compound & system & theory & EA [eV] \\
\hline
orthorhombic magnesium silicon nitride & (010) face, 13.0-Å-thick slab & HSE06 & 2.14 \\